Q: What does HSE06-D3(BJ)//r2SCAN+rVV10 with a ωB97M-V cluster correction give for the reaction O-H* + O-Pd(acac)* → (O)2Pd* + Hacac (later ligand exchange; following O-H* + Pd(acac)2 → O-Pd(acac)* + Hacac; the grafted Pd is bonded to one O and one OH of the surface) on amorphous SiO$_{2}$ surface with 4.1 OH groups per square nanometer (simulation cell of area 1.45 nm²) (remark: r2SCAN+rVV10 missed its lab check on barriers; may be largely strain; one patch of a glass that a learned potential made)?
A: The ΔE‡ from the start of the reaction path is 1.06 eV and the reverse barrier from the adsorbed products is 0.22 eV.

Q: What does optB88-vdW//rev-vdW-DF2 give for AlH3(N(CH3)3) adsorbed on Al-terminated Al3Ti(110) precovered with 3.6 CH3CH(CH3)O per nm² (1.4 nm² cell) (remark: the same calculation in rev-vdW-DF2 missed its lab check on clean surfaces; the layer rearranges into a higher form than its reference, and a lower one may exist)?
A: The adsorption energy E$_{ads}$ (negative = bound) is -0.80 eV and the coverage-induced change in adsorption energy from the clean surface (positive if weaker) is 0.59 eV.

Q: What does ωB97M-V/SMD//B3LYP-D4 with no outer waters give for the aqueous conversion of [Au(C2H3N3)2(H2O)2]³⁺ (square planar, singlet, ligand bound by 2 ring N, protonated at ring N ×2) to [Au(C2H3N3)(C2H4N3)(OH)(H2O)]³⁺ (square planar, singlet, ligand bound by 2 ring N, protonated at ring N ×3) (balanced by liquid water; ligand, in any protonation state: 1,2,4-triazole) (remark: not checked against measurements)?
A: The ΔG° at 25 °C is 0.0 kJ/mol.

Task: estimate the r2SCAN+rVV10 result for the reaction Hf(OiPr)3* + Cl* + iPrOH(g) → Hf(OiPr)4* + HCl(g) at a top Hf atom (originally bonded to 4 O and 3 Cl) on Cl-covered monoclinic HfO$_{2}$($\bar{1}$11), 9.2 Cl atoms/nm² (cell area 1.31 nm²) (remark: not checked against measurements; a state may be metastable; includes the strain of a crowded layer; may include a rearrangement of the surface).
Answer: reaction energy for uptake of the ligand 0.71 eV